TiOS in P21/m, No. 11 / r2SCAN+rVV10 shifted to the HSE06 gap / onset of direct absorption at 10 per μm 2.75 eV
RbNa8Ga3P6 in Pnma / r2SCAN shifted to the HSE06 gap / onset of direct absorption at 10 per μm 2.61 eV
C14H10N2NiO4S4 in P-1, No. 2 / r2SCAN+rVV10 shifted to the HSE06 gap / onset of direct absorption at 10 per μm 2.83 eV / direct absorption at 589 nm 8.6 per μm
AgCs3Si4 in Pmmn, No. 59 / r2SCAN shifted to the HSE06 gap / onset of direct absorption at 10 per μm 2.24 eV / direct absorption at 589 nm 8.8 per μm
Fr3Pu2Cl8 in P-1 / r2SCAN+rVV10 shifted to the HSE06 gap / onset of direct absorption at 10 per μm 0.67 eV / efficiency of an ideal solar cell 0.5 μm thick by direct absorption 8.7 %
KRbGeBr4 in I4mm, No. 107 / r2SCAN+rVV10 shifted to the HSE06 gap / onset of direct absorption at 10 per μm 1.87 eV
Co2Na5O5 in C2/c, No. 15 / r2SCAN+U shifted to the HSE06 gap / onset of direct absorption at 10 per μm 3.38 eV
In2BeCl4 in I-42m, No. 121 / r2SCAN+rVV10 shifted to the HSE06 gap / onset of direct absorption at 10 per μm 1.18 eV / direct absorption at 589 nm 19 per μm
Na2S5 in Pba2 / r2SCAN shifted to the HSE06 gap / onset of direct absorption at 10 per μm 3.48 eV